Formula, Space group, Case, Theory, Remark, Result, experiment
Cl4SSe3Y4, Fmm2, +0.75% shear strain between [100] and [001], rVV10, -, calculated smallest direct gap 2.311 eV, -
hexagonal SeZn, -, +2% biaxial strain in the (11-20) plane, GW (G0W0 from HSE06), -, calculated smallest direct gap 2.698 eV, "unstrained SeZn (wurtzite, P63mc): band gap 2.8 eV"
CdMgZn3S2Te3, Cm, -, GGA-PBEsol, -, aggregate shear-wave velocity V_S 2.068 km/s; Debye temperature from elastic constants 232.5 K, -
CuIn3La, I4mm, -, r2SCAN meta-GGA, -, formation energy per atom -0.49 eV per atom, -
As2Ba2Ca2O, I4/mmm, -, SevenNet-0 (machine-learned potential), -, bulk modulus B_0 40 GPa, -
BiO2SY, P3m1, -, PET-OMAD-S (machine-learned potential), -, bulk modulus B_0 111 GPa, -
TaNb3V4Al4, Pmm2, +0.5% biaxial strain in the (001) plane, r2SCAN meta-GGA, -, largest Al–ligand distance in the first coordination shell 3.036 angstrom; strain component in the direction normal to (001) -0.403 %, -
Zn4S3Se, P-4m2, -, DD-RSH-CAM, -, calculated electronic band gap 3.68 eV, -
ordered HfSi0.5Ge0.5O4, I-4m2, -, MS1, -, average volume per atom 11.2 Å^3/atom, -
AuBr2Cl2K2, Cmmm, -0.5% biaxial strain in the (001) plane, GGA-PBEsol, -, mean density of states in a window of roughly ±0.2 eV centred on E_F 0.414 states/eV per atom; strain-induced change in total energy 0.104 meV atom⁻¹; ⟨σ_∥⟩ (tension positive) -0.160 GPa, -
CdPb4Se2Te3, C2/m, -, HSE06 hybrid DFT, doubtful, reciprocal of the direction-averaged inverse hole effective mass 0.203 m₀, -
ordered In0.5Al1.5NAs, P3m1, -, GGA-PBEsol, -, Debye temperature from elastic constants 372.8 K, -
Sr3SSe2, P-3m1, -, DFT-LDA, -, average volume per atom 27.8 Å^3/atom, -
Au3Ag2In, P-6m2, -, BEEF-vdW, -, average volume per atom 19.6 Å^3/atom, -
wurtz-stannite CdCu2Se4Si, -, +2% uniaxial strain along [100], GGA-PBEsol, without LO-TO splitting, top zone-centre optical mode 402 cm^-1, -
HfAuCd2, F-43m, -, RPA@r2SCAN, -, formation energy per atom -0.15 eV per atom, -